According to one-shot HSE06 on r2SCAN+rVV10 orbitals and geometries, an unsupported 6-cation-layer (010) slab cleaved from ferroelectric o-ZrO2 (Pca21) (polar axis c, with 1 × (O added as a peroxide) on each face per 27 Å² cell) (remark: not checked against measurements; the bare film is only metastable) has an energy to add oxygen from O2 to the adsorbate-free film as peroxide, per added atom (negative if downhill) of 0.264 eV and a ΔIP vs. bare film (bulk VBM reference, mean of both surfaces) of 0.03 eV.
At the HSE06 on r2SCAN+rVV10 geometries level, a free-standing Hf0.5Zr0.5O2 slab (parent phase: tetragonal P42/nmc, orientation: (001), cation layers: 6) (indexed on a 3.6 × 3.6 × 5.2 Å cell, Hf and Zr in alternate planes, with 2 NH3 taken up on each face per 26 Å² cell) (remark: not checked against measurements; the bare film is only metastable; it may have no barrier to the lower form; only metastable) shows an E_ads per NH3 on the clean slab (negative if exothermic) of -0.528 eV.
At the LDA on r2SCAN+rVV10 geometries level, a freestanding (111)-oriented cubic Fm-3m HfO2 thin film with a thickness of 5 cation layers (with 2 × (O replaced by 2 F) on each face per 44 Å² cell) (remark: not checked against measurements; the film left that phase as it relaxed, and what it became depends on the search; the bare film was held to its symmetry) shows a reaction energy relative to the bare film per O replaced by 2 F, consuming HF and releasing H2O (negative if favorable) of -2.281 eV.